compound	symmetry	theory	result
NbNiSe2	P2_1/c	r²SCAN+rVV10	⟨V_Bader⟩(Ni) 11.6 Å^3; ⟨V_Bader⟩(Nb) 13.6 Å^3; ⟨V_Bader⟩(Se) 26.1 Å^3
CsAu	Cmcm	r²SCAN shifted to the HSE06 gap + SOC	static index of refraction (electronic only) 3.00; optical permittivity ε_opt 9.00; real part of the complex refractive index at 589 nm 2.89; zero-frequency electronic birefringence Δn(0) 1.066; Δn(589 nm) 1.107; direct-transition absorption onset at α = 1 × 10⁴ cm⁻¹ 0.56 eV
NaYP2S6	P-1	r²SCAN shifted to the HSE06 gap	direct-transition absorption onset at α = 1 × 10⁴ cm⁻¹ 3.75 eV; calculated absorption onset energy minus bandgap 0.18 eV; direct-transition absorption onset at α = 10 × 10⁴ cm⁻¹ 4.19 eV; linear absorption coefficient (direct transitions, 589 nm) 0.00 per μm; limiting efficiency of a 0.5-micrometre-thick solar cell based on the direct absorption spectrum 0.5 %
Ni4PtCu4	I4/mmm	r²SCAN	occupation n_3d per Ni atom 8.9; centroid of the occupied Ni 3d PDOS (E_F = 0) -1.64 eV; occupation n_5d per Pt atom 9.1; centroid of the occupied Pt 5d PDOS (E_F = 0) -3.69 eV; occupation n_3d per Cu atom 9.8; centroid of the occupied Cu 3d PDOS (E_F = 0) -2.86 eV
ordered Sn0.25Ge0.75Te	Pmn2_1	r²SCAN+rVV10	occupation n_5s per Sn atom 1.8; mean energy of the filled tin 5s states measured from the valence band edge -6.31 eV; occupation n_5p per Sn atom 2.0; occupation n_4s per Ge atom 1.9; mean energy of the filled germanium 4s states measured from the valence band edge -7.59 eV; occupation n_4p per Ge atom 2.2
MgCu4Ge2	R-3m	r²SCAN	plasma frequency 6.04 eV; Fermi velocity v_F (rms) 8.11 ×10⁵ m/s; electrical resistivity times electron MFP 11.5 ×10⁻¹⁶ Ω m²; lowest Drude plasma frequency 4.26 eV; largest principal plasma frequency 6.76 eV; best-axis ρλ 9.54 ×10⁻¹⁶ Ω m²
TaCoCuGa	F-43m	r²SCAN	total magnetic moment per atom 0.00 Bohr magnetons per atom
Ca2Sn2Bi	P4/mbm	r²SCAN+rVV10	interband part of Im ε(ω) at a photon energy of 3 eV 13; interband part of Im ε(ω) at a photon energy of 5 eV 5.7